Calculations on Pb2TiSnO6 in I4mm with GGA-PBEsol yield an E_f of -1.9 eV atom⁻¹.
With HSE06, we obtain for Nb2AuC in R3m (remark: doubtful: it includes the strain energy of another functional's geometry) an E_f of -0.5 eV atom⁻¹.
With HSE06, we obtain for MoRuIrO6 in P3m1 (remark: doubtful: it includes the strain energy of another functional's geometry) an E_f of -1.0 eV atom⁻¹.
With vdW-DF-cx, we obtain for ScZrRuGa in P4mm (remark: doubtful: it includes the strain energy of another functional's geometry) an E_f of -0.6 eV atom⁻¹.
Calculations on Hg2Zn3S5 in Imm2 with GGA-PBEsol yield an E_f of -0.6 eV atom⁻¹.
Calculations on La4In2O in I4/mmm with r2SCAN+D3(BJ) yield an E_f of -1.3 eV atom⁻¹.
With optPBE-vdW, we obtain for Ti2NbRu6Al3 in P-3m1 (remark: doubtful: it includes the strain energy of another functional's geometry) an E_f of -0.7 eV atom⁻¹.
Calculations on Ti6Nb3FeCo2 in Cmmm with r²SCAN (remark: doubtful) yield an E_f of -0.1 eV atom⁻¹.
Calculations on K4ICl3 in Pm-3m with LDA yield an E_f of -2.0 eV atom⁻¹.
With r2SCAN+SOC, we obtain for InBiS2 in P21/m (remark: doubtful: it includes the strain energy of another functional's geometry) an E_f of -0.5 eV atom⁻¹.
With rVV10, we obtain for a freestanding sheet of Hf3TiTe8 in R-3m (1 layer) an E_f of -0.6 eV atom⁻¹.
Calculations on Zn3HgGe2Te8 in C2 with r²SCAN yield an E_f of -0.3 eV atom⁻¹.
With r²SCAN, we obtain for ZrRuIn in Cmcm an E_f of -0.4 eV atom⁻¹.
Calculations on Hf3Zr5C2N2 in C2 with OFR2 (remark: doubtful: it includes the strain energy of another functional's geometry) yield an E_f of -1.1 eV atom⁻¹.
With PET-OMAD-S (machine-learned potential), we obtain for TiRu5Al4 in P4/mmm an E_f of -0.7 eV atom⁻¹.
Calculations on ZrPtSi2 in Cmcm with HSE06 (remark: doubtful: it includes the strain energy of another functional's geometry) yield an E_f of -1.0 eV atom⁻¹.
Calculations on LaFe2PN in Cmcm with HSE06 (remark: doubtful: it includes the strain energy of another functional's geometry) yield an E_f of -0.2 eV atom⁻¹.
With r2SCAN+SOC, we obtain for Hf3Zn3N in Fd-3m (remark: doubtful: it includes the strain energy of another functional's geometry) an E_f of -0.8 eV atom⁻¹.
With AM05, we obtain for Ni12Sn3Sb in P4/mmm (remark: doubtful: it includes the strain energy of another functional's geometry) an E_f of -0.2 eV atom⁻¹.
Calculations on TaSn2 in Fddd with r²SCAN yield an E_f of 0.0 eV atom⁻¹.
With GGA-PBEsol, we obtain for MgPdAu6 in I4/mmm an E_f of -0.3 eV atom⁻¹.
With MACE-MPA-0 (machine-learned potential), we obtain for Mo2TaNbAs6 in Cm an E_f of -0.3 eV atom⁻¹.
With HSE06, we obtain for ZrMo2Se6 in P-31c (remark: doubtful: it includes the strain energy of another functional's geometry) an E_f of -0.7 eV atom⁻¹.
Calculations on β-MgMoO4 in C2/m with optB88-vdW (remark: doubtful: it includes the strain energy of another functional's geometry) yield an E_f of -2.6 eV atom⁻¹. Experiment gives MgMoO4 (C2/m) a formation enthalpy of -1400.4 kJ/mol (monoclinic, 298 K).
Calculations on Ta2Nb2V3C7 in R-3m with r2SCAN+SOC (remark: doubtful: it includes the strain energy of another functional's geometry) yield an E_f of -0.6 eV atom⁻¹.
With GGA-PBEsol, we obtain for Sc3Pd2Al3Si in P-62m an E_f of -0.8 eV atom⁻¹.
With r²SCAN, we obtain for Sr2UCu2S5 in C2/m (remark: doubtful: it includes the strain energy of another functional's geometry) an E_f of -1.7 eV atom⁻¹.
Calculations on V2Pt3Zn in P4/mmm with SOGGA (remark: doubtful: it includes the strain energy of another functional's geometry) yield an E_f of -0.6 eV atom⁻¹.
Calculations on NiCu4Al2 in Cm with SevenNet-0 (machine-learned potential) yield an E_f of -0.2 eV atom⁻¹.
With r²SCAN, we obtain for Ru2Ni3Cu2 in R-3m an E_f of 0.1 eV atom⁻¹.
With LDA, we obtain for YTi2Co2 in I4/mmm (remark: doubtful: it includes the strain energy of another functional's geometry) an E_f of -0.3 eV atom⁻¹.
Calculations on Ca3Zn2Si4 in C2/m with MACE-MPA-0 (machine-learned potential) yield an E_f of -0.4 eV atom⁻¹.